DFT results

According to r2SCAN+SOC, MnTiNbAu (space group P4mm) has a magnetic moment per atom of 0.7 Bohr magnetons per atom.

According to WC, Ni3Ag (space group Pm-3m, #221) (on the lattice of Ni3In) has a magnetic moment per atom of 0.4 Bohr magnetons per atom.

At the HSE06 level, FeIr2Rh (space group I-4m2, #119) shows a magnetic moment per atom of 1.0 Bohr magnetons per atom.

At the HSE06 level, Mn3GaN (space group Pm-3m, #221) shows a magnetic moment per atom of 2.5 Bohr magnetons per atom.

At the LDA level, MnSnF6 (space group R-3) (remark: not the ground state) shows a magnetic moment per atom of 0.6 Bohr magnetons per atom.

According to PBEsol+U, AgCr2BiF8 (space group I422) has a magnetic moment per atom of 0.7 Bohr magnetons per atom.

According to PBEsol+SOC, Mg5TiAl2 (space group C222, #21) has a magnetic moment per atom of 0.1 Bohr magnetons per atom.

According to AM05, TiTaCoAl5 (space group P4/mmm, #123) (on the lattice of TiTaNbAl5) has a magnetic moment per atom of 0.3 Bohr magnetons per atom.

According to HISS, PdNi2Al (space group P4/mmm, #123) (-1% uniaxial strain along [001]) has a magnetic moment per atom of 0.5 Bohr magnetons per atom.

According to LDA, Ir3Ni (space group R-3m, #166) has a magnetic moment per atom of 0.0 Bohr magnetons per atom.

According to r²SCAN, MnGe (space group P213, #198) has a magnetic moment per atom of 1.3 Bohr magnetons per atom. Experimentally, it has a saturation moment per atom of 0.95 μB (B20, in a saturating field, 5 K, approximate; field-induced technical saturation above about 13 T, helimagnet, magnetization curves).

According to HISS, Ag2CoSnS4 (space group I-42m) (-1.6% biaxial strain in the (100) plane) has a magnetic moment per atom of 0.0 Bohr magnetons per atom.

At the DD-r2SCANH level, MnZrF6 (space group Fm-3m, #225) (on the lattice of MnTiF6) shows a magnetic moment per atom of 0.6 Bohr magnetons per atom.

At the r2SCAN+rVV10 level, VClBr3 (space group Pmn21) (at 1 GPa) shows a magnetic moment per atom of 0.2 Bohr magnetons per atom.

According to r2SCAN+rVV10, MoTlOCl4 (space group C2, #5) (+1.5% biaxial strain in the (100) plane) has a magnetic moment per atom of 0.1 Bohr magnetons per atom.

At the rVV10+SOC level, HfV2S4Se2 (space group P-3m1, #164) (on the lattice of TiV2S4Se2) shows a magnetic moment per atom of 0.2 Bohr magnetons per atom.

According to LDA, TiAgSn (space group F-43m, #216) (on the lattice of ScAgSn) has a magnetic moment per atom of 0.2 Bohr magnetons per atom.

At the WC level, HfCoNiIn (space group I-4m2, #119) shows a magnetic moment per atom of 0.1 Bohr magnetons per atom.

According to SCAN+rVV10, ZrFePt2 (space group C2/m, #12) has a magnetic moment per atom of 0.5 Bohr magnetons per atom.

At the PBEsol+U+SOC level, CrAlCl6 (space group R-3) shows a magnetic moment per atom of 0.4 Bohr magnetons per atom.

According to GGA-PBEsol, Co3PtN (space group Pm-3m, #221) has a magnetic moment per atom of 1.0 Bohr magnetons per atom.

At the r2SCAN+rVV10 level, VAu3 (space group I4/mmm, #139) (remark: not the ground state) shows a magnetic moment per atom of 0.6 Bohr magnetons per atom.

According to r2SCAN+rVV10, V2CrS6 (space group P-31m) has a magnetic moment per atom of 0.4 Bohr magnetons per atom.

At the LDA level, Mo3SSe3Te2 (space group P3m1) (on the lattice of Zr3SSe3Te2) shows a magnetic moment per atom of 0.0 Bohr magnetons per atom.